Formula  Symmetry  System  Theory  Remark  Result
HfSb (hafnium antimonide)  Cmcm, #63  r²SCAN geometry, a < b < c setting  LAK  -  ρ₀λ product along a (constant mean free path approximation) 25.3 ×10⁻¹⁶ Ω m²; ρ₀λ product along b (constant mean free path approximation) 31.1 ×10⁻¹⁶ Ω m²; (ρ₀λ)_c, constant mean free path 26.9 ×10⁻¹⁶ Ω m²; ρλ product (constant mean free path, from the direction-averaged conductivity) 27.6 ×10⁻¹⁶ Ω m²
bare Cu(111)  -  ordered monolayer of the phosphonic acid C2H7O3P (R-PO(OH)2 → RPO3H* + ½ H2, R = ethyl)  r2SCAN+rVV10 on rev-vdW-DF2 geometries  not checked against measurements; a small difference, which magnifies errors  ΔE per added molecule (3.64 → 4.55 molecules/nm², ΔE < 0 favorable) -1.8 eV; ΔE per added molecule (4.55 → 5.21 molecules/nm², ΔE < 0 favorable) -1.2 eV
the aqueous half-reaction [NiF3(H2O)3] + e⁻ ⇌ [NiF3(H2O)3]⁻  -  -  r2SCAN-D4/SMD//B3LYP-D4 with no outer waters and a literature proton hydration energy  the same calculation in ωB97M-V/SMD missed its lab check; the method's mean absolute error on like measurements is 0.26 V  standard potential E° vs. SHE 1.13 V
α-Ga2O3  R-3c  Hf on Ga's site  HSE06 + a hydrogenic model with r2SCAN's band mass  spin-orbit coupling matters here, and is left out; less sure for a partly filled d or f shell; the host's gap may be too narrow; this method missed its lab check  (+1/0) thermodynamic transition level above the valence band edge 4.62 eV; (+1/0) thermodynamic transition level below the conduction band edge 0.02 eV
CH₃CH* on the Si-terminated RhSi(011) surface (MnP structure type, axes b < a < c)  -  -  r2SCAN+rVV10//rev-vdW-DF2  the same calculation in rev-vdW-DF2 missed its lab check  formation energy with CH₄(g) and H₂(g) as reference states 1.55 eV
non-crystalline TiO₂ with 4.1 surface OH groups per square nanometer  -  TiCl4 adsorbed on a full inhibitor layer of acetic acid (bound by AcOH + OH* → C2H3O2* + H2O; 4.1 per nm²), less one molecule per cell,, 1.46 nm² surface unit cell  transition-state theory on ωB97M-V//r2SCAN+rVV10  not checked against measurements; one patch of a glass that a learned potential made; with estimated vibrations  k_B T² d ln k_des/dT for molecular desorption at 250 °C 0.82 eV; log10 of the rate coefficient for molecular desorption in s⁻¹ at 150 °C 7.7; log10 of the rate coefficient for molecular desorption in s⁻¹ at 250 °C 9.6; log10 of the rate coefficient for molecular desorption in s⁻¹ at 350 °C 10.9
Ta in place of Hf at the 180° domain wall on (010) in polar orthorhombic (Pca21) HfO2  -  with the tetragonal pattern kept and the polar layers in register, charge +1, defect at (0, 0, 0) of the non-polar parent's cell, one defect per 53 Å² of wall, wall moving with oxygen staying in its cation tetrahedron  r2SCAN+rVV10  not checked against measurements  domain-wall motion barrier without the defect, for the same wall area 0.264 eV
α-quartz SiO₂  -  nitrogen–boron complex (N_O–B_Si), charge +1, spin 1/2, about C1 symmetry, nucleus: O with 1 N at 1.33 Å and 1 Si at 1.75 Å, 1.33 Å from the atom with the most spin  DD-PBE0 on HSE06 geometries  -  ¹⁷O isotropic hyperfine coupling constant -46.0 MHz; ¹⁷O anisotropic hfi parameter (A∥ − a)/2 -47.6 MHz; C_Q(¹⁷O) -13.2 MHz; site spin magnetisation (Voronoi-cell integration) 0.248 electrons
Cl on O's site in amorphous InGaZnO4  -  at an O site originally bonded to Zn at 1.96 Å, In at 2.03 Å, In at 2.08 Å  HISS  a learned potential made the glass; not checked against measurements; one site in one model  energy change on filling the oxygen vacancy from ½Cl₂ (charge 0 before and +1 after, Fermi level at the conduction band edge, negative if favourable) -1.52 eV; energy change on filling the oxygen vacancy from ½Cl₂ (charge +2 before and +1 after, Fermi level at the conduction band edge, negative if favourable) -2.30 eV
anatase-type TiO₂–HfO₂ superlattice with (001) stacking  -  P21/m symmetry, alternating blocks of 2 and 2 cation planes, mechanically free  r2SCAN+rVV10  not checked against measurements  avg. bond distance for Hf 2.058 Å; d_min of Hf bonds 2.019 Å; ECN of Hf 5.9; max. Hf displacement from ideal site 0.14 Å; avg. bond distance for Ti 1.950 Å; d_min of Ti bonds 1.846 Å
gaseous HOCl  -  name: hypochlorous acid  ωB97X-D3(BJ)  -  ZPE correction 0.366 eV
4H-SiC  P6₃mc, #186  sodium substitutional on carbon, at the 2b Wyckoff position with 4 Si nearest neighbours, average distance 1.88 Å  HSE06 hybrid DFT  the host's gap may be too narrow  (+3/+2) thermodynamic transition level above the valence band edge 1.14 eV; (+3/+2) thermodynamic transition level below the conduction band edge 2.00 eV; (+2/+1) thermodynamic transition level above the valence band edge 1.58 eV; (+2/+1) thermodynamic transition level below the conduction band edge 1.56 eV
clean tungsten (110) surface  -  (cyclopentadienyl)tris(dimethylamido)hafnium adsorbed on a full inhibitor layer of butylphosphonic acid (bound by BuPO3H2 → PC4H10O3* + ½ H2; 5.4 per nm²), at a gas pressure of 10 Pa, in a 1.48 nm² simulation cell  transition-state theory on r2SCAN+rVV10  not checked against measurements; with estimated vibrations  log10 θ_eq of the intact molecule at 250 °C, neglecting reactions -9.5
In-Ga-Zn oxide (amorphous, 1:4:1 metal atomic ratio)  -  O atom (bonded to 3 Ga; 3.18 Å from the defect) at an O vacancy holding two H (charge +2; as one H on metal and a hydroxyl; the missing O was bonded to 1 In and 2 Ga; nearest metals Ga at 1.6 Å, Ga at 2.0 Å, In at 2.6 Å, Ga at 3.2 Å and Ga at 3.3 Å)  LAK on r2SCAN geometries  such values missed their lab check; a learned potential made the glass  ¹⁷O NMR quadrupolar coupling parameter C_Q 4.81 MHz
In-Ga-Zn oxide (amorphous, 3:2:1 metal atomic ratio)  -  In atom (neighbours O at 2.01, 2.05, 2.08 and 2.11 Å; nearest metal Ga at 3.21 Å; 2.72 Å from the defect) at an O vacancy (charge +2; the missing O was bonded to 4 In; nearest metals In at 2.4 Å, In at 2.6 Å, In at 2.6 Å, In at 2.7 Å and Ga at 3.8 Å)  LAK on r2SCAN geometries  such values missed their lab check, which had only other elements; a learned potential made the glass; the sign means little, as η is near 1  ¹¹⁵In NQCC (C_Q) 304 MHz; η_Q 0.95
Si(001)-(2×1):H surface (termination intact outside the sites involved)  -  band of the bend of H bonded to two Si (mixed with the bend of SiH bonded to two Si; the higher in wavenumber of 2 such; one mode per cell) at the reacting site after the step Cl* + H* → HCl(g) (with both atoms from the first of two neighbouring top atoms that aren't dimerised (SiH-Cl and SiH-H); each site atom also has an outer H), 2.4 nm² supercell  DFT (PBEsol)  not checked against measurements; the product may have lower forms  infrared intensity per cell for polarization perpendicular to the surface 0.0 km/mol
Si-site vacancy at the Sc/Si-terminated surface of the CrB-type ScSi(010) slab  -  ideal bulk truncation, energetically most favorable termination  RPBE + transition-state theory with r2SCAN vibrations  the same calculation in r2SCAN missed its lab check on pure metals' adatoms; uses lower magnetic states in which it wasn't relaxed  log10 of the defect diffusion coefficient along [001] in cm²/s at 300 °C -21.8; base-10 logarithm of the surface mass-transport coefficient δD in cm³ s⁻¹ in the [001] direction at 100 °C, stoichiometric material -63.4; base-10 logarithm of the surface mass-transport coefficient δD in cm³ s⁻¹ in the [001] direction at 300 °C, stoichiometric material -43.8; base-10 logarithm of the surface mass-transport coefficient δD in cm³ s⁻¹ in the [001] direction at 400 °C, stoichiometric material -38.3
H₃PO₄-assisted hydrolysis of the Si-O bond in Si(OH)₃-OB(OH)₂ (a borosilicate glass cluster model) in aqueous solution  -  extra explicit waters: 3, etchant: 1 M, mechanism: associative  ωB97M-V/SMD//B3LYP-D4  this method missed its lab check  activation free energy at 25 °C (largest rise from the reactants or any earlier minimum) 71.7 kJ/mol; log10 k (Eyring, per bond, k in s⁻¹, 25 °C, 1 M etchant) 0.2; log_10 of the per-bond second-order Eyring rate constant (M⁻¹ s⁻¹) at 25 °C in the dilute limit 0.2
the gas-phase reaction InH2(NHMe) → InH3 + HN=CH2  -  -  ωB97M-V//PBE0-D3(BJ)  not checked against measurements  one-step enthalpy of the transition state relative to the reactants at 298 K 142.3 kJ/mol; activation Gibbs energy ΔG‡ at 298 K and 1 bar for a single step 145 kJ/mol; activation Gibbs energy ΔG‡ at 500 K and 1 bar for a single step 147 kJ/mol; activation Gibbs energy ΔG‡ at 700 K and 1 bar for a single step 149 kJ/mol
decomposition CH₃CHO* → CH₃CO* + H* over Si-terminated IrSi(011), indexed with b < a < c  -  -  rev-vdW-DF2  not checked against measurements  reaction energy at infinite separation of the adsorbed species -0.11 eV
amorphous In₂O₃ (a-In₂O₃)  -  O atom (bonded to 4 In at 2.15 to 2.19 Å), pristine structure from quench run 1  r2SCAN meta-GGA  such values missed their lab check; a learned potential made the glass  ¹⁷O NMR quadrupolar coupling parameter C_Q 2.32 MHz; η_Q 0.43
zinc-blende BN  -  nitrogen–boron divacancy (V_N–V_B), charge +1, spin 1/2, about Cs symmetry, nucleus: B with 4 N at 1.52 to 1.59 Å, 1.52 Å from the atom with the most spin  PBEsol on HSE06 geometries  -  a_iso(¹¹B) -11.5 MHz; dipolar hyperfine coupling T of ¹¹B (A∥ = a_iso + 2T) 1.89 MHz; e²qQ/h for ¹¹B 0.45 MHz; site spin magnetisation (Voronoi-cell integration) -0.002 electrons
polar orthorhombic (Pca21) ZrO2  -  stress-free, lowest unconstrained path found for polarization reversal in 32 formula units  DFT-LDA  not checked against measurements; its saddle is one of uniform reversal  ΔE_sw (switching barrier) 38.3 meV per formula unit
vacancy-compensated Y-doped Pca2₁ HfO₂, Y on 6.25% of cation sites and vacancies on 1.56% of O sites  -  biaxially strained (0%) (111) film, one Hf₃₀Y₂O₆₃ special quasi-random supercell, monodomain state, direction 1 the long axis and direction 3 the polar axis, with P measured from fluorite  DFT (PBEsol)  not checked against measurements  piezoelectric modulus d33,f of a laterally clamped film along the surface normal -1.65 pm/V